Computed values

SiH4(ads) → SiH3(ads) + H(ads) on TaSi2(10-12) (Si termination, I precoverage 6.5 nm⁻²), slab area 1.53 × 10⁻¹⁴ cm² per cell by rev-vdW-DF2 (remark: this method missed its lab check on clean surfaces' barriers; the barrier may be far too high, as the path may not begin at the reactant's lowest pose; the surface itself rearranges; the layer rearranges into a higher form than its reference, and a lower one may exist; the search may have missed a lower arrangement of the layer; getting through the layer probably has a higher barrier; it binds differently on the clean surface) -> energy of the transition state less that on the clean surface, both relative to the gas 1.64 eV
amorphous indium gallium oxide with an atomic In:Ga ratio of 1:5, O atom (bonded to 1 In and 2 Ga at 1.84 to 2.12 Å), quenched sample no. 8, free of defects by DFT-r2SCAN (remark: such values missed their lab check; a learned potential made the glass) -> quadrupole coupling C_Q of ¹⁷O 5.00 MHz, field-gradient asymmetry η 0.88
a-In–Ga–Zn–O with cation ratio In:Ga:Zn = 3:2:1, O atom (neighbours Ga at 1.86 Å (which has 4 O), In at 2.24 Å (5 O), In at 2.26 Å (7 O), In at 2.32 Å (5 O)), quenched sample no. 6, free of defects by LAK ΔSCF on r²SCAN geometries (remark: not checked against measurements; a learned potential made the glass) -> core-level O 1s binding-energy shift (relative to its element's mean in the defect-free film) -0.03 eV
AlSb (space group F-43m), Mo on Al's site, charge +1, 2 unpaired electrons, no free-carrier scattering, 1e20 defects/cm³ by PBEsol (partly with r²SCAN force constants) + T-matrix and Boltzmann transport (remark: the same calculation in r2SCAN missed its lab check on dopants that give free carriers; the defect's scattering is probably a little low; leaves out scattering by the defect's spin or reorientation) -> mean phonon-defect scattering rate (0.5 THz) 0.12 ns⁻¹, mean phonon-defect scattering rate (1 THz) 2.8 ns⁻¹, mean phonon-defect scattering rate (1.5 THz) 73 ns⁻¹, mean phonon-defect scattering rate (2 THz) 53 ns⁻¹, mean phonon-defect scattering rate (3 THz) 18 ns⁻¹
AlCu3 (space group Pmmn), freestanding 0.42 nm thick membrane with (100) surface orientation, made, 2 atomic planes thick, axes chosen so that a is shorter than b by PBEsol on rescaled r²SCAN geometries (remark: not checked against measurements) -> excess energy over the bulk crystal (0 K) 0.539 eV/atom, excess energy per nominal surface area (0 K) 1.51 J/m²
LiNbO3-type TaLiO3, Cl_i center by DFT-HSE06 (remark: the guest may have taken a host atom's site) -> distance from the Cl atom to its nearest neighbour, O (charge +5) 1.50 Å
HfAl (space group Cmcm), Cl at a vacancy of Al near Al on Hf's site by RPBE + defect scattering theory (remark: not checked against measurements) -> residual resistivity in the dilute limit (averaged over directions) 53.7 μΩ cm per at.%
perovskite GdScO3, (110) film at 0% biaxial strain, space group P-1 by r²SCAN+rVV10 (remark: not checked against measurements) -> effective coordination number of Sc 6, largest displacement of Sc from its ideal site 0.00 Å, largest displacement of O from its ideal site 0.74 Å
hydroxylated (-111) facet of m-HfO2 bearing 2.3 terminal and 2.3 bridging OH groups plus 2.3 adsorbed H2O per nm², O atom (in C9H21O3Ti; bonded to C and Ti, and to Hf of the surface) of the adsorbed product of the step O-H* + Ti(OiPr)4 → O-Ti(OiPr)3* + iPrOH, 0.76 nm⁻² coverage by r²SCAN on r²SCAN+rVV10 geometries (remark: the product may have lower forms) -> Bader charge of O (ground state) -1.22 e, Bader charge of O (with the core hole, counting its charge) -0.74 e, adsorbate's gain of Bader electrons with the core hole (which overstates the charge transfer) 0.24
fluorinated bixbyite In2O3(111), with 3.4 F per nm², ligand transfer F* + Si(CH3)4 → CH3* + SiF(CH3)3, which hands CH3 to a top In atom (originally bonded to 3 O and 3 F), 1.78 nm² cell by ωB97M-V//r²SCAN+rVV10 (remark: not checked against measurements; the reagent may bind far more strongly at the surface's O) -> adsorption energy before reaction (negative if bound) -0.40 eV
gaseous InHCl2, name: dichlorohydridoindium by G0W0@ωB97X-D3(BJ)//ωB97X-D3(BJ) (remark: not checked against measurements) -> binding energy of occupied level 8 (counted from the highest, with levels of like energy grouped) 24.7 eV, binding energy of occupied level 9 (counted from the highest, with levels of like energy grouped) 26.1 eV, binding energy of occupied level 10 (counted from the highest, with levels of like energy grouped) 26.3 eV
surface reaction ZrCl2* + H* → ZrCl* + HCl* on D0₂₃-structured ZrAl3(110) terminated by Al by r²SCAN+rVV10//rev-vdW-DF2 (remark: this method puts whole depositions too far uphill) -> reaction energy (each species adsorbed separately) 2.09 eV